We ran Vashishta (force field) on α-quartz SiO₂ (0001) (P3₁21) (5.5 Å thick) and found that its E_surf is 0.36 J m-2. Experiment gives SiO2 (quartz, P3121) a mean surface energy of 0.78 J/m² (powder).
We ran WC on orthorhombic NiIrGeSi (100) (Pmn2₁) (5.3 Å thick) (remark: doubtful: it includes the strain energy of another functional's geometry) and found that its E_surf is 1.98 J m-2.